Computed values

According to B3LYP-D4/C-PCM with 12 explicit outer waters, [Fe(C3H4N2)2(H2O)4]³⁺(aq) (octahedral, sextet, ligand bound by 2 ring N, protonated at ring N ×2; ligand, in any protonation state: pyrazole) has a mean bond length from Fe to the ligand's ring N of 2.088 Å, a mean bond length from Fe to water of 2.042 Å, a number of hydrogen bonds donated to the outer waters of 9 and a number of hydrogen bonds accepted from the outer waters of 1.
According to B3LYP-D4/C-PCM with 12 explicit outer waters, aqueous [Fe(C3H4N2)(H2O)5]³⁺ (octahedral, sextet, ligand bound by 1 ring N, protonated at ring N; ligand, in any protonation state: pyrazole) has a mean bond length from Fe to the ligand's ring N of 2.083 Å, a mean bond length from Fe to water of 2.046 Å, a number of hydrogen bonds donated to the outer waters of 10 and a number of hydrogen bonds accepted from the outer waters of 1.